Calculated properties

the reaction SiH2Cl2* → SiH2Cl* + Cl* on Si-terminated tetragonal WSi2(112) precovered with 8.0 Cl per nm², 1.24 nm² cell
functional: rev-vdW-DF2
remark: the layer has a lower arrangement that the search missed; the barrier may be too high, as the path starts above the reactants' lowest state; the surface itself rearranges; counts from the reactant's rearranged layer; the top may be too high, as its layer is in a higher form than the reactant's; may include a further rebuilding of the surface
Si-Cl distance in the transition state (breaking bond): 2.33 Å
magnitude of the transition state's imaginary frequency (rigid slab): 180 cm-1
net Bader charge on the adsorbate in the transition state: -0.24 e
zero-point correction to the forward barrier: -0.04 eV

the reaction Si2Cl6* → SiCl2SiCl3* + Cl* on Si-terminated NiSi2(111) precovered with 15.6 Ni per nm², 1.15 nm² cell
functional: rev-vdW-DF2
remark: the saddle is mainly another motion than the bond's breaking
Si-Cl distance in the transition state (breaking bond): 2.10 Å
magnitude of the transition state's imaginary frequency (rigid slab): 76 cm-1
net Bader charge on the adsorbate in the transition state: -0.22 e
zero-point correction to the forward barrier: -0.01 eV